First-principles data

[HSE06] GeSSe (P3m1), two-dimensional (2D) nanosheet, 2 layers (remark: doubtful): ionization energy = 6.3 eV